crystal; symmetry; case; method; calculated Kane energy parameter of the lowest vertical band-to-band transition [eV]
LiYP2Se6; R3; gap: HSE06, wavelength: 589, thickness: 500; r2SCAN+D4; 0.04